{"formula": "RhRuTaO₆", "sg": "P4₂nm, #102", "xc": "r²SCAN shifted to the HSE06 gap", "long-wavelength limit of the optical refractive index n∞": 3.05, "high-frequency dielectric constant ε∞": 9.32, "refractive index at a wavelength of 589 nm": 3.59, "double refraction at long wavelengths": 0.105, "Δn(589 nm)": 1.016, "optical absorption edge at 1 μm⁻¹ (direct transitions only) [eV]": 1.86}
{"formula": "SrB₂S₃O₁₃", "sg": "Pnma, #62", "xc": "r²SCAN shifted to the HSE06 gap", "long-wavelength limit of the optical refractive index n∞": 1.60, "high-frequency dielectric constant ε∞": 2.57, "refractive index at a wavelength of 589 nm": 1.61, "double refraction at long wavelengths": 0.006, "Δn(589 nm)": 0.006, "νd": 91}
{"formula": "ZnNiP₄O₁₂", "sg": "C2/c, #15", "xc": "r²SCAN+U shifted to the HSE06 gap", "long-wavelength limit of the optical refractive index n∞": 1.64, "high-frequency dielectric constant ε∞": 2.68, "refractive index at a wavelength of 589 nm": 1.65, "double refraction at long wavelengths": 0.024, "Δn(589 nm)": 0.025, "νd": 76}
{"formula": "CuCrTaO6", "sg": "P42nm", "xc": "r²SCAN+U shifted to the HSE06 gap", "long-wavelength limit of the optical refractive index n∞": 3.08, "high-frequency dielectric constant ε∞": 9.51, "refractive index at a wavelength of 589 nm": 3.21, "double refraction at long wavelengths": 0.113, "Δn(589 nm)": 0.095, "optical absorption edge at 1 μm⁻¹ (direct transitions only) [eV]": 1.50}
{"formula": "Rb₃Pt₂O₄", "sg": "Cmcm, #63", "xc": "r²SCAN shifted to the HSE06 gap", "long-wavelength limit of the optical refractive index n∞": 2.58, "high-frequency dielectric constant ε∞": 6.67, "refractive index at a wavelength of 589 nm": 1.25, "double refraction at long wavelengths": 1.512, "Δn(589 nm)": 2.114, "optical absorption edge at 1 μm⁻¹ (direct transitions only) [eV]": 1.17}
{"formula": "BiCrAsO₆", "sg": "C2, #5", "xc": "r²SCAN+U shifted to the HSE06 gap", "long-wavelength limit of the optical refractive index n∞": 2.37, "high-frequency dielectric constant ε∞": 5.61, "refractive index at a wavelength of 589 nm": 3.01, "double refraction at long wavelengths": 0.245, "Δn(589 nm)": 1.092, "optical absorption edge at 1 μm⁻¹ (direct transitions only) [eV]": 2.01}
{"formula": "CoFeAlO₄", "sg": "P4₁, #76", "xc": "r²SCAN+U shifted to the HSE06 gap", "long-wavelength limit of the optical refractive index n∞": 2.03, "high-frequency dielectric constant ε∞": 4.13, "refractive index at a wavelength of 589 nm": 2.13, "double refraction at long wavelengths": 0.007, "Δn(589 nm)": 0.016, "optical absorption edge at 1 μm⁻¹ (direct transitions only) [eV]": 2.61}
{"formula": "Ba₃Ti₂VO₈", "sg": "P3̄m1, #164", "xc": "r²SCAN+U shifted to the HSE06 gap", "long-wavelength limit of the optical refractive index n∞": 2.05, "high-frequency dielectric constant ε∞": 4.18, "refractive index at a wavelength of 589 nm": 2.13, "double refraction at long wavelengths": 0.073, "Δn(589 nm)": 0.065, "νd": 14}
{"formula": "Zr2PdPtSn2", "sg": "Pm", "xc": "r²SCAN shifted to the HSE06 gap", "long-wavelength limit of the optical refractive index n∞": 4.07, "high-frequency dielectric constant ε∞": 16.5, "refractive index at a wavelength of 589 nm": 5.85, "double refraction at long wavelengths": 0.002, "Δn(589 nm)": 0.154, "optical absorption edge at 1 μm⁻¹ (direct transitions only) [eV]": 1.63}
{"formula": "Hg₂NiTeO₆", "sg": "R3̄, #148", "xc": "r²SCAN+U shifted to the HSE06 gap", "long-wavelength limit of the optical refractive index n∞": 2.23, "high-frequency dielectric constant ε∞": 4.95, "refractive index at a wavelength of 589 nm": 2.33, "double refraction at long wavelengths": 0.098, "Δn(589 nm)": 0.117, "optical absorption edge at 1 μm⁻¹ (direct transitions only) [eV]": 2.92}
{"formula": "C₁₄H₁₀HgN₆S₂", "sg": "C2/c, #15", "xc": "r²SCAN+rVV10 shifted to the HSE06 gap", "long-wavelength limit of the optical refractive index n∞": 1.91, "high-frequency dielectric constant ε∞": 3.65, "refractive index at a wavelength of 589 nm": 2.00, "double refraction at long wavelengths": 0.185, "Δn(589 nm)": 0.244, "νd": 12}
{"formula": "K2Np2HfSe6", "sg": "C2/m", "xc": "r²SCAN+rVV10 shifted to the HSE06 gap", "long-wavelength limit of the optical refractive index n∞": 2.59, "high-frequency dielectric constant ε∞": 6.70, "refractive index at a wavelength of 589 nm": 2.81, "double refraction at long wavelengths": 0.572, "Δn(589 nm)": 0.756, "optical absorption edge at 1 μm⁻¹ (direct transitions only) [eV]": 1.67}